First-principles data

La2Sc (Cmcm) by SG4 => density of states N(E) averaged over approximately E_F ± 0.4 eV 1.703 states/eV per atom
Co2ZnSi (Cmmm) by r2SCAN => density of states N(E) averaged over approximately E_F ± 0.4 eV 0.479 states/eV per atom
LuAg2In (I4/mmm) by HSE06 => density of states N(E) averaged over approximately E_F ± 0.4 eV 0.277 states/eV per atom
In2Sb (P63/mmc) by r2SCAN => density of states N(E) averaged over approximately E_F ± 0.4 eV 0.356 states/eV per atom
IrSn (Cmcm) by PBEsol => density of states N(E) averaged over approximately E_F ± 0.4 eV 0.451 states/eV per atom, maximum zone-centre vibrational frequency of the computational cell 206.5 cm^-1
Sc2PdPtZn (Cm) by HSE06 => density of states N(E) averaged over approximately E_F ± 0.4 eV 0.474 states/eV per atom, maximum zone-centre vibrational frequency of the computational cell 266.2 cm^-1, Sc2Pd2Zn–Sc2Pt2Zn mixing energy (Immm endmembers as reference) -8.129 meV per atom
Hf2TaN3 (C2/m) by HSE06 => density of states N(E) averaged over approximately E_F ± 0.4 eV 0.268 states/eV per atom
SnGeSi4 (P3m1), +1.6% [0001] uniaxial strain, lateral dimensions fixed by PBEsol => density of states N(E) averaged over approximately E_F ± 0.4 eV 0.117 states/eV per atom, strain energy 2.835 meV per atom, stress along the uniaxial loading direction (positive for tension) 2.467 GPa
Hg3Ga3SbAs2Te3 (Cm) by optB88-vdW => density of states N(E) averaged over approximately E_F ± 0.4 eV 0.088 states/eV per atom
HfZr5Al3N3 (Cm), on the lattice of HfZr5Ga3N3 by r2SCAN+rVV10+SOC => density of states N(E) averaged over approximately E_F ± 0.4 eV 0.361 states/eV per atom
MoNi3Al2 (P4/mmm) by HSE12 => density of states N(E) averaged over approximately E_F ± 0.4 eV 0.416 states/eV per atom
YMg3Pt4Sb4 (P-43m) by r2SCAN (remark: doubtful) => density of states N(E) averaged over approximately E_F ± 0.4 eV 0.340 states/eV per atom, MgPtSb–YPtSb mixing energy (F-43m endmembers as reference) 24.45 meV per atom